CdI2-type CoBr$_{2}$ by rev-vdW-DF2 => volume 24 Å3/atom